DFT results

At the B2GP-PLYP-D3(BJ)//ωB97X-D3(BJ) level, the reaction NbO(NH2)3(g) + e⁻ → Nb(NH2)3⁺(g) + O(g) + 2e⁻ (remark: not checked against measurements; a structure keeps a stray imaginary mode) shows a thermodynamic threshold (T = 0 K) of 13.82 eV.

At the DD-r2SCAN level, the manganese–vacancy complex (Mn_Ga–v_Ga) in gallium mononitride (net spin 2 μB at charge -1 and 3 μB at charge -2) (remark: the spin is unsure; may be a broken-symmetry spin state; such barriers missed their lab check, and real ones can be far lower) shows a Marcus barrier for electron capture in charge state -1 of 0.35 eV and a Marcus hole-capture barrier, q = -2 of 0.87 eV.

According to PBE0-D3(BJ), gaseous V(NH2)4 has a dipole moment of 0.00 D, an E_HOMO of -6.30 eV, a computed E_LUMO − E_HOMO of 5.23 eV, a zero-point energy (ZPE) of 266.3 kJ/mol, a S°_298 of 366 J/(mol K) and a harmonic wavenumber of the strongest infrared band of 736 cm⁻¹.

At the r2SCAN on r2SCAN+rVV10 geometries level, the reaction Si-O + H2O → Si-OH + H-O of one molecule with one Si-O bond in amorphous SiOₓ with x = 1.5 (modelled as Si44O66) (at one 1.64 Å bond picked for a low transition state, with the attacked Si bonded to 3 O and 1 Si, and the leaving O to 2 Si at an angle of 141° to the bond) (remark: not checked against measurements; the glass is a bond-switching model) shows a pre-reactive complex energy relative to the separated reactants (free molecule and empty glass) of -0.26 eV.

According to detailed balance with unit sticking on rev-vdW-DF2, (CH3)2NNH2_ads on copper (111) (remark: this method missed its lab check on binding energies) has a log10(k_des/s⁻¹) at 200 °C of 8.6, a log10(k_des/s⁻¹) at 300 °C of 10.1 and a log10(k_des/s⁻¹) at 400 °C of 11.1.

At the ωB97X-D3(BJ) level, gaseous La(OH)3 (name: trihydroxolanthanum) shows a Hirshfeld charge of the lanthanum atom of 1.08 e and a Hirshfeld (stockholder) charge on each hydroxo group of -0.36 e.

According to r2SCAN, an O atom (bonded to 2 In, 1 Ga and 1 Zn; 3.48 Å from the defect) at interstitial H (charge +1; as a hydroxyl; nearest metals Zn at 2.3 Å, Ga at 2.5 Å, In at 2.7 Å, Zn at 2.8 Å and Ga at 3.0 Å) in amorphous In-Ga-Zn-O (In:Ga:Zn = 1:2:1) (remark: such values missed their lab check; a learned potential made the glass; includes a lasting rearrangement of the glass) has a NQCC C_Q for ¹⁷O of 1.32 MHz and a quadrupolar asymmetry of 0.77.

At the LAK on r2SCAN geometries level, an O atom (bonded to 1 In and 3 Zn; 2.52 Å from the defect) at interstitial H (charge -1; as a hydroxyl; nearest metals Zn at 2.4 Å, Zn at 2.4 Å, In at 2.6 Å, Zn at 2.7 Å and Zn at 2.7 Å) in amorphous In-Ga-Zn-O (In:Ga:Zn = 1:3:6) (remark: such values missed their lab check; a learned potential made the glass; metals trap two of the electrons, and in HSE06 such forms are almost never as stable as charge +1) shows a NQCC C_Q for ¹⁷O of 1.17 MHz.

According to r2SCAN+rVV10, a surface Ru atom (bonded to 9 Ru, and to Al and C of the adsorbate; 0.1 Å above the adsorbate-free surface's top heavy atom; one of 2 alike) beside intact adsorbed AlMe2(OiPr) on bare Ru(0001) slab (coverage 0.99 per nm²) (remark: at best metastable, as a reacted form is lower) has a smallest bonded Ru–Ru distance of 2.61 Å, a longest Ru–Ru bond length of 2.85 Å, a Ru(surface)-Al(adsorbate) bond distance of 2.53 Å and a Ru(surface)-C(adsorbate) bond distance of 2.53 Å.

At the HSE06 level, a chromium-for-gallium substitution in indium gallium zinc oxide (space group No. 10) (with its cations ordered, net spin 1 μB at charge +2 and 2 μB at charge +1) shows a ΔQ (+2/+1) of 2.33 amu^½ Å and a largest atomic displacement between the +2 and +1 charge states of 0.16 Å.

According to B3LYP-D4/C-PCM with no outer waters, [Hg(OH)(H2O)2]+ in aqueous media (distorted T-shaped, singlet) has a d(Hg–OH) of 2.001 Å, a shortest Hg–Ow bond distance of 2.123 Å and a longest Hg–water bond distance of 2.599 Å.

At the r2SCAN level, an indium-for-silicon substitution in titanium disilicide (space group No. 70) shows a Bader charge on In of -0.11 e, a local magnetic moment on In of 0.0 Bohr magnetons, a relaxation volume of 11.1 Å³, a minimum In-Si distance of 2.65 Å and a minimum In-Ti distance of 2.66 Å.

According to ωB97M-V//r2SCAN+rVV10, the reaction AlCH3(g) + H* → AlH(CH3)* (insertion in a surface bond) at a surface C atom on H-covered 4H-SiC(000-1) (0.98 nm² cell) (remark: not checked against measurements) has a precursor-state adsorption energy before reaction (negative = bound) of -0.29 eV and an energy change on going from the separated reactants to the product of -1.69 eV.

According to HSE06 on r2SCAN geometries, an O atom (bonded to 2 In and 1 Ga; to 2 In, 1 Ga and 1 Zn without the defect; 2.76 Å from the defect) at an O vacancy (charge 0; the missing O was bonded to 3 In and 1 Ga; nearest metals Ga at 1.8 Å, In at 2.0 Å, In at 2.4 Å, In at 2.5 Å and Ga at 3.5 Å) in amorphous In-Ga-Zn oxide (In:Ga:Zn = 2:1:2) (remark: such values missed their lab check; a learned potential made the glass) has a NQCC C_Q for ¹⁷O of 3.63 MHz.

According to r2SCAN+rVV10, polar orthorhombic (Pca21) HfO2 ((011) film at 0% biaxial strain, single domain, axis 1 the long one and 3 along the polarization as counted from fluorite) has a clamped-ion piezoelectric stress constant e33 of 0.62 C m⁻², a piezoelectric tensor component e33, internal-displacement contribution of -2.02 C m⁻² and an unrelaxed-ion elastic constant C33 of 455 GPa.

According to HISS, a magnesium-for-hafnium substitution in ordered Hf0.5Zr0.5O2 (space group No. 7) (net spin 1 μB at charge -1 and 0 μB at charge -2) (remark: one charge is never the lowest (negative U); such values missed their lab check) has an emission bandwidth at 0 K for electron capture by a center of charge -1 of 0.60 eV.

According to HSE06, O interstitial near the Si(110) interface with SiO2 (0.3 Å into the Si from interface 1, bonded to 3 Si at charge +2, bonded to 2 Si at charge 0) (remark: one site in one model; shallow levels aren't counted) has a stable defect charge state q from VBM to CBM of Si of 0.00 e.

According to ωB97M-V//ωB97X-D3(BJ), the gas-phase dissociation MgHEt⁻ → MgH + C2H5⁻ (remark: not checked against measurements; the ion is at best metastable) has a reaction energy for dissociation at 0 K of 2.71 eV.

At the r2SCAN+rVV10 level, the reaction O(g) → O(surface) on initially bare NiAl(110), after adsorbing 1.1 O per nm² (0.92 nm² cell) (remark: this method missed its lab check) shows an average ΔE of reaction over the coverage range from zero to the present coverage of -6.11 eV.

At the HSE06 level, oxygen-vacancy–sulfur complex near the amorphous SiO2/amorphous InGaZnO4 interface (model no. 2) (5.7 Å into the amorphous SiO2 from interface 1) (remark: one site in one model; this method missed its lab check) shows a thermodynamic charge-state transition energy (+1/0) measured from the valence band top of amorphous InGaZnO4 of 0.63 eV.

According to r2SCAN, an extra Li atom in hydrogenated amorphous silicon carbonitride (SiCN:H) with 21% H (charge +1, mean over cells' lowest sites) (remark: this method missed its lab check; the glass is a bond-switching model; the guest binds to a flaw of the glass in some cells) has a shortest Li–X distance (X = any atom) of 1.94 Å.

According to ωB97M-V without VV10//ωB97X-D3(BJ), gaseous SiFClI2 (name: chlorofluorodiiodosilane) (remark: not checked against measurements) has an electronic contribution to the mean static polarizability of 15.7 Å³.

At the LAK on r2SCAN geometries level, an O atom (bonded to 1 In, 1 Ga and 1 Zn; 3.28 Å from the defect) at an O vacancy holding two H (charge 0; as two H on metals; the missing O was bonded to 2 In and 1 Zn; nearest metals In at 2.0 Å, Zn at 2.3 Å, In at 2.4 Å, Ga at 2.8 Å and Ga at 3.4 Å) in amorphous In-Ga-Zn-O (In:Ga:Zn = 3:2:1) (remark: such values missed their lab check; a learned potential made the glass) shows a NQCC C_Q for ¹⁷O of -4.89 MHz.

At the r2SCAN level, an O atom (neighbours Zn at 1.98 Å (which has 4 O), Zn at 1.99 Å (4 O), Zn at 2.13 Å (4 O), Zn at 2.15 Å (4 O); H at 2.27 Å; 2.27 Å from the defect) at interstitial H (charge 0; as H on metal; nearest metals Zn at 1.7 Å, Zn at 1.8 Å, Zn at 2.4 Å, Zn at 2.7 Å and Zn at 3.4 Å) in amorphous Ga-Zn mixed oxide with a molar Ga-to-Zn ratio of 1:5 (remark: a learned potential made the glass; the structure isn't a minimum in HSE06; this form is never the stable one in HSE06) shows an isotropic component of the ¹⁷O hyperfine tensor of -38.6 MHz, a ¹⁷O hyperfine principal value (smallest in magnitude) of -16.5 MHz, a principal value of A(¹⁷O) with the second-largest magnitude of -16.6 MHz and a ¹⁷O hyperfine principal value (largest in magnitude) of -82.6 MHz.

According to r2SCAN+rVV10, HF on clean Ni(100) (coverage 1.04 per nm², intact) has a length of the shortest adsorbate-to-surface F-Ni bond of 2.19 Å and a largest change in F–H bond distance upon adsorption of 0.032 Å.

According to scalar-relativistic ωB97M-V, the Fe–Ba pair (neutral atoms, isolated) (lowest electronic state found, spin-unrestricted) (remark: unlike r2SCAN's) has a net number of unpaired electrons at 0.4 Å of 2 and a net number of unpaired electrons at 0.5 Å of 2.

At the transition-state theory on rev-vdW-DF2//r2SCAN+rVV10 level, the reaction [C2H3O2]* + Ru(EtCp)2 → EtCp* + [C2H3O2]Ru(EtCp) (Ru(EtCp)2 = bis(ethylcyclopentadienyl)ruthenium) at a full inhibitor layer of acetic acid (bound by AcOH + OH* → C2H3O2* + H2O; 0.7 per nm²) on methyl-terminated amorphous SiO2 with residual OH (2.8 Si-CH3 and 1.4 OH per nm²), a model of SiOCH (1.45 nm² cell, gas at 10 Pa) (remark: not checked against measurements; a higher saddle may lie on the way; from a constrained structure, not a true saddle; one patch of a glass that a learned potential made; the slab may have a lower form; with estimated vibrations) shows a base-10 logarithm of the unimolecular rate constant from the adsorbed state in s⁻¹ at 250 °C of -15.0.

At the r2SCAN level, LiCu2Sn (space group P63/mmc) (r2SCAN structure) shows a ⟨vF⟩ of 10.3 ×10⁵ m/s.

According to HSE06 on r2SCAN geometries, a Ga atom (bonded to 6 O; 3.68 Å from the defect) at interstitial H (charge -1; as H on metal; nearest metals Ga at 1.5 Å, Ga at 2.5 Å, In at 2.5 Å, Ga at 3.0 Å and Ga at 3.2 Å) in amorphous In-Ga mixed oxide with a molar In-to-Ga ratio of 1:5 (remark: such values missed their lab check; a learned potential made the glass; usually not the lowest form at this charge; includes a lasting rearrangement of the glass; the sign means little, as η is near 1) has a ⁷¹Ga quadrupolar coupling constant C_Q of -7.7 MHz.

At the PBEsol level, O-deficient orthorhombic Pca2_1 Hf0.5Zr0.5O2 with uncompensated vacancies on 3.12% of the O sites (stress-free, one quasi-random Hf16Zr16O62 cell, single domain, axis 1 the long one and 3 along the polarization as counted from fluorite) (remark: not checked against measurements) shows a piezoelectric stress coefficient e33 of -1.75 C m⁻², a piezoelectric stress coefficient e31 of -1.34 C m⁻², a piezoelectric stress coefficient e32 of -1.52 C m⁻², a piezoelectric stress coefficient e15 of -0.21 C m⁻² and a piezoelectric stress coefficient e24 of 0.72 C m⁻².

According to B2GP-PLYP-D3(BJ)//ωB97X-D3(BJ), the gas-phase dissociative ionization e⁻ + AlCl2(OEt) → AlCl2⁺ + OEt + 2 e⁻ (remark: not checked against measurements; a structure keeps a stray imaginary mode) has a thermodynamic threshold (T = 0 K) of 12.67 eV.

According to r2SCAN+rVV10, a metal-ferroelectric-metal stack of (001)-oriented P4mm PbTiO3 and Pt(001) electrodes at zero bias (17 cation planes thick, ending in PbO, fcc Pt strained to fit the film, abrupt single-domain model, with Ca in place of all the outermost cations at its top interface, polarized toward the top interface, planes counted from the interface that the polarization points away from) (remark: not checked against measurements) has an out-of-plane polar offset Δz(cation–anion) at cation plane 1 of 0.35 Å, an out-of-plane polar offset Δz(cation–anion) at cation plane 2 of 0.18 Å, an out-of-plane polar offset Δz(cation–anion) at cation plane 3 of 0.26 Å, an out-of-plane polar offset Δz(cation–anion) at cation plane 4 of 0.21 Å, an out-of-plane polar offset Δz(cation–anion) at cation plane 5 of 0.25 Å and an out-of-plane polar offset Δz(cation–anion) at cation plane 6 of 0.21 Å.